Calculated properties

crystal, symmetry, method, calculated energy gap [eV], measured
As2 Si1 Zn1, "Pmc2_1, No. 26", G0W0 with spin-orbit coupling, 1.1, "As2 Si1 Zn1 (chalcopyrite, I-42d): band gap 1.7 eV (298 K)"
ScGa7P8, F-43m, r²SCANh, 2.2, -
Hg3 O12 Sr1 Ti4, "R-3, No. 148", DFT-r2SCAN, 2.5, -
ordered Sn0.5Ge0.5Te, "Pm, No. 6", DFT-HSE06, 0.2, -
Ge1 S2 Zn1, "P3m1, No. 156", DFT-r2SCAN, 1.6, -
ordered WSe0.5S1.5, "P-6m2, No. 187", DFT-HSE06, 1.4, -
O9 Ta2 V4, "P-3c1, No. 165", r²SCANh, 1.9, -
Ac1 Cs1 S2, "R-3m, No. 166", r²SCAN+rVV10, 3.0, -